compound, symmetry, system, functional, Sn IS vs. CaSnO3 or SnO2 [mm/s], ΔEQ(Sn) [mm/s], Vzz(Sn) [×10²¹ V/m²], Sn-site field-gradient asymmetry parameter
CsTiSnBr6, C2, Mössbauer hyperfine parameters of 119Sn, r2SCAN+rVV10, 4.00, 0.41, -4.44, 0.88
BiInSn2Br8, P-1, 119Sn Mössbauer spectrum, r2SCAN+rVV10, 3.99, 0.70, -8.39, 0.14
La2SnS5, Pbam, Mössbauer hyperfine parameters of 119Sn, r2SCAN meta-GGA, 1.27, -0.37, 4.27, 0.55
Y5RuSn2, Pnma, Mössbauer hyperfine parameters of 119Sn, r2SCAN meta-GGA, 1.78, -0.63, 7.44, 0.34
SnRuS, P21/c, 119Sn Mössbauer spectrum, r2SCAN meta-GGA, 2.28, -2.48, 29.6, 0.25
Pd4Pt5Sn4, I4/m, Mössbauer hyperfine parameters of 119Sn, r2SCAN meta-GGA, 1.47, 0.84, -8.91, 0.92
SnMo6Te6, C2/m, Mössbauer hyperfine parameters of 119Sn, r2SCAN+rVV10, 3.65, 0.75, -8.90, 0.24
Cs3Sn2I2Br5, I4/mmm, 119Sn Mössbauer spectrum, r2SCAN+rVV10, 4.02, 0.15, -1.87, 0.00